Computed values

According to r2SCAN+rVV10 on rescaled PBEsol geometries, atomic I_ads on the (111) face of cubic Cu (copper) (Fm-3m) (unreconstructed, with the A step (close-packed, with a square microfacet), on the vicinal (557) surface with terraces 12.4 Å wide, one I per 7.6 Å of step, with I at the step, in an hcp hollow, bonded to 2 Cu of the step's edge and 1 Cu of the terrace) (remark: not checked against measurements) has an energy relative to its best terrace site of -0.22 eV.